When Ge_Ga-V_Ga in wurtzite GaN (charge 0, spin 1, about C1 symmetry, nucleus: N with 3 Ga at 1.92 to 1.93 Å, with the most spin) is calculated with r²SCAN on HSE06 geometries (remark: in a test radical the isotropic part was over 25% off the all-electron value), the isotropic ¹⁴N hyperfine coupling a is 29.6 MHz and the axial ¹⁴N hyperfine coupling b (A∥ = a + 2b) is 18.3 MHz. When a Ti atom (bonded to 5 N at 1.91 to 2.09 Å; 2.1 Å from the defect's centre; 0.4 Å into the electrode from the electrode's outer plane) at an O vacancy (1.6 Å into the monoclinic HfO2(010) from the electrode's outer plane) in a stack of monoclinic HfO2(010) between TiN(001) electrodes with 7.5 more O per nm² is calculated with LAK ΔSCF on r²SCAN geometries (remark: atoms' shifts narrowly missed their lab check; one small model of the interface; a lower structure may be missing), the core-level Ti 2p3/2 binding energy (from the Fermi level, calibrated to one measured line) is 455.27 eV and the core-level Ti 2p binding-energy shift (relative to the mean line inside the electrode without the defect) is 0.24 eV. When monoclinic CoSb₂ (P2₁/c, No. 14) (r2SCAN structure, axes b < a < c) is calculated with HSE06 + Boltzmann transport with a constant mean free path (remark: the same calculation in r2SCAN missed its lab check; a component's sign depends on the scattering that is assumed), the ordinary weak-field Hall coefficient at 295 K (negative if electron-like) (averaged over directions) is 23.5 ×10⁻¹⁰ m³/C. We ran HSE06 ΔSCF on an In atom (bonded to 3 As at 2.55 to 2.56 Å; 4.2 Å from the defect's centre; 5.7 Å into the In0.5Ga0.5As from the interface) at O on As's site with added H (charge +2; 3.0 Å into the In0.5Ga0.5As from the interface) in a stack of Al₂O₃/As-terminated In₀.₅Ga₀.₅As(001) (remark: atoms' shifts narrowly missed their lab check; one small model of the interface; the alloy is an ordered stand-in) and found that its core-level In 3d binding-energy shift (relative to the same atom without the defect) is 0.88 eV. When Hf-substituted InGaZnO₄ (R3m, 11.1% of the Zn sublattice, 1.4×10²¹ cm⁻³) (crystal with Ga and Zn in separate layers, periodic array of neutral dopants, at the undoped r2SCAN lattice, no spin-orbit coupling) is calculated with HSE06 on r²SCAN geometries (remark: not checked against measurements), the shift on doping of the lowest level into which the valence band edge splits is -0.631 eV, the spectral weight of the lowest level into which the valence band edge splits is 7 %, the shift on doping of the second-lowest level into which the valence band edge splits is -0.194 eV and the spectral weight of the second-lowest level into which the valence band edge splits is 56 %. We ran PBEsol on a perovskite cell of 4 SrTiO₃ units with 1 of its strontium atoms replaced by magnesium (stress-free, space group Pm, pseudocubic axes a ≤ b ≤ c) (remark: not checked against measurements; the cell is polar, so this may be a frozen ferroelectric's response; omits the quantum motion that keeps real SrTiO3 non-polar; includes local shifts around the defects) and found that its ionic polarization from formal charges is 44.8 μC/cm². We ran r2SCAN on wurtzite-type GaN with gadolinium substituted on 33.3% of the cation sites ((0001) film at 0% biaxial strain, one quasi-random Ga32Gd16N48 cell, single domain) (remark: not checked against measurements) and found that its piezoelectric constant e33 is 1.52 C/m², its piezoelectric constant e31 is -0.64 C/m², its piezoelectric constant e15 is -0.35 C/m² and its piezoelectric constant e31,f of a clamped film is -1.41 C/m². When a Co_Ge center in Ge-I (net spin 2 μB at charge -1 and 3 μB at charge -2) is calculated with HISS (remark: this level is far from its measurements; such values missed their lab check), the relaxation energy (charge -1, from the geometry of charge -2) is 0.05 eV, the Huang Rhys factor (charge -1, from the geometry of charge -2) is 3.6, the effective phonon energy (charge -1, along the -1/-2 configuration coordinate) is 13 meV, the relaxation energy (charge -2, from the geometry of charge -1) is 0.07 eV, the Huang Rhys factor (charge -2, from the geometry of charge -1) is 4.5 and the effective phonon energy (charge -2, along the -1/-2 configuration coordinate) is 15 meV. When polar orthorhombic (Pca21) ZrO2 with Ge on 6.25% of the cation sites ((001) film at -2% biaxial strain, one quasi-random Zr30Ge2O64 cell, lowest unconstrained path found for polarization reversal in 32 formula units) is calculated with r²SCAN+rVV10 (remark: not checked against measurements; the path passes a structure below both polar states), the switching barrier is 7.5 meV per formula unit. We ran PBEsol on rescaled r²SCAN geometries on an extra N atom in amorphous MoN (mean over cells, most stable site half filled in equilibrium with ideal N2 gas) (remark: not checked against measurements; a most stable site has a host atom moved to another place, and a lower one may have been missed; a learned potential made the glass) and found that its log10 of the gas pressure in bar (25 °C) is -21.6, its log10 of the gas pressure in bar (100 °C) is -15.4 and its log10 of the gas pressure in bar (400 °C) is -4.6. When a Bᵢ center in cubic Al₃Sc (Pm3̄m, No. 221) (most stable site, B next to 4 Al and 2 Sc, B taken from B2H6 with release of H2) is calculated with r2SCAN (remark: not checked against measurements), the solution energy (without zero-point energy) is 1.68 eV and the solution energy (with zero-point energy) is 1.36 eV. We ran r²SCAN+rVV10 on a vacancy of Ti in free-standing monolayer TiS3 and found that its most stable charge with Fermi level in mid gap is 0.00 e. We ran HSE06-D3(BJ)//r²SCAN+rVV10 on the reaction C3H9OSi* + H2 → C3H10OSi + H* at a full inhibitor layer of (dimethylamino)trimethylsilane (bound by SiMe3(NMe2) + H* → SiC3H9* + C2H7N; 2.5 per nm²) on a-HfO₂ with a surface OH coverage of 6.7 per nm² (1.19 nm² cell) (remark: r2SCAN+rVV10 missed its lab check on layers' densities and losses; one patch of a glass that a learned potential made) and found that its activation barrier (from the adsorbed state) is 1.67 eV, its transition-state energy (relative to the separated reactants) is 1.52 eV, its reaction energy (from the separated reactants to the adsorbed products) is 1.49 eV, its reaction energy (from the separated reactants to the separated products) is 1.98 eV and its desorption energy of the gaseous product is 0.49 eV. We ran ωB97X-D3(BJ) on gaseous TeCl⁻ (singlet, anion of: tellurium monochloride) and found that its Te-Cl distance is 2.425 Å. When a free-standing (111) film of 5 cation layers cut from polar orthorhombic (Pca21) ZrO2 (polar axis c, with 1 H2O taken up on each face per 46 Å² cell) is calculated with r²SCAN+rVV10 (remark: not checked against measurements; it may have no barrier to the lower form; sensitive to the arrangement of H; only metastable), the vacuum level at the polarization's positive face minus that at its negative face is -1.55 eV and the change in ionisation energy from the bare film (from the bulk band edge, mean of both faces) is -0.21 eV. We ran BEEF-vdW on rev-vdW-DF2 geometries on an ordered monolayer of the thiol C11H24OS (R-SH → RS* + ½ H2, R = 11-hydroxyundecyl) on unmodified tungsten (110) (4.72 molecules per nm², 1 per cell) (remark: this kind of calculation missed its lab check; such changes were mostly too negative) and found that its change in work function on coating is -2.84 eV. We ran scalar-relativistic LDA on an isolated pair of neutral Rh and Pb atoms (lowest electronic state found, spin-unrestricted) (remark: unlike r2SCAN's) and found that its net number of unpaired spins (1.3 Å apart) is 1. When tetragonal Al₃Ti(101) surface (I4/mmm, No. 139) (outer planes as cut: Al/Ti/Al/Al at depths of 0.0/0.9/1.8/2.6 Å, axes: 3.8 × 3.8 × 8.6 Å) is calculated with optB88-vdW//rev-vdW-DF2 (remark: not checked against measurements), the surface energy (at mid-range chemical potentials) is 2.14 J/m2. We ran r²SCAN+rVV10//rev-vdW-DF2 on the dissociation of adsorbed CH₂CH into adsorbed CH₂C and H on Co(0001) (remark: not checked against measurements) and found that its reaction energy (each species adsorbed separately) is -0.21 eV. We ran r²SCAN-D4//ωB97X-D3(BJ) on the gas-phase dissociative electron attachment e⁻ + Ge(OMe)3 → Ge(OMe)2⁻ + OCH3 (remark: not checked against measurements) and found that its thermochemical threshold energy at 0 K is 1.16 eV. We ran LAK + Landauer transport on H at the asymmetric 52.2° grain boundary (3 -4 0)/(2 -11 10) (Σ75) in fcc Ir (lowest arrangement found, 3.61 solute atoms per nm²) (remark: the same calculation in r2SCAN missed its lab check on pure metals' clean boundaries) and found that its specific resistance added to the clean boundary's is 0.003 fΩ m², its specific resistance is 0.618 fΩ m², its mean electron reflection probability (incident from the (3 -4 0) grain) is 55.5 %, its mean electron reflection probability (incident from the (2 -11 10) grain) is 54.8 % and its Landauer conductance per area is 0.8920 ×10¹⁵ S/m². We ran LC-ωPBE-D3(BJ)/SMD//B3LYP-D4 on water attack on cluster-modeled GeS₂ (GeH₂(OH)-SGeH₃) with Ge-S bond rupture in aqueous solution (3 further explicit waters, in pure water, an alternative to the lowest path found, direct path with no adduct) (remark: this method missed its lab check) and found that its Gibbs energy barrier at 25 °C (largest rise from the reactants or any minimum reached first) is 105.1 kJ/mol. We ran r2SCAN on As-substituted 3C-SiC (F-43m) at a doping level of 1.5×10²¹ atoms/cm³ (3.12% of C lattice positions) (periodic array of neutral dopants, at the undoped r2SCAN lattice, no spin-orbit coupling) (remark: not checked against measurements) and found that its shift on doping of the lowest level into which the valence band edge splits is -0.794 eV, its spectral weight of the lowest level into which the valence band edge splits is 7 %, its shift on doping of the second-lowest level into which the valence band edge splits is 0.052 eV and its spectral weight of the second-lowest level into which the valence band edge splits is 91 %. When an O atom (bonded to 2 In and 2 Zn at 1.97 to 2.21 Å) in a-InGaZnO₄ model prepared by cooling at 270 K/ps (defect-free, quenched sample 4) is calculated with r²SCAN with semicore states (remark: such values missed their lab check; a learned potential made the glass), the quadrupole coupling C_Q of ¹⁷O is 2.86 MHz.